Simulation summary

orthorhombic Cd3SnSeTe3 (Amm2), under +3% shear between [100] and [010]
functional: HSE06
theoretical band gap: 0.54 eV

tetragonal HgPbCdMgSe4 (I-4), external pressure of 6 GPa
functional: vdW-DF2
theoretical band gap: 0.86 eV

hexagonal Mg3PdGa2Al3 intermetallic (P-62m)
functional: HSE06
theoretical band gap: 0.00 eV

triclinic SrBaH2Br4 (P1), P1 ordered phase, 67% dissimilar pairs
functional: PBE0
theoretical band gap: 6.54 eV

tetragonal Y2Cu4As5 (yttrium copper arsenide) (I4/mmm)
functional: PBEsol
theoretical band gap: 0.00 eV

monoclinic Ge2Sb2Se5 (Cm)
functional: mBJ
remark: doubtful: the gap is so narrow that the bands may be crossed or inverted
theoretical band gap: 0.12 eV

cubic CsNbN2 (cesium niobium nitride) (Fd-3m)
functional: HSE06
theoretical band gap: 2.61 eV

tetragonal Rh2CoGe (rhodium cobalt germanide) (I4/mmm), using the Rh2CoPb cell parameters
functional: vdW-DF2
theoretical band gap: 0.00 eV